Calculated properties

r2SCAN+D3(BJ)-ATM gives the 2H-CuGaO₂(101̄0) surface (10.5 Å thick film) an electron affinity of 4.03 eV.
vdW-DF-cx gives a two-dimensional structure of hexagonal BAs (boron monoarsenide) (P6₃/mmc) (N = 2 layers) an electron affinity of 4.82 eV.
optB88-vdW predicts that a two-dimensional structure of monoclinic Pt₂S₇SeSn₂ (Cm) (N = 2 layers) (remark: doubtful) has an electron affinity of 5.20 eV.
r2SCAN+D3(BJ) predicts that the monoclinic GeN₄Sn₂(010) surface (P2₁/m) (8.3 Å thick film) has an electron affinity of 5.48 eV.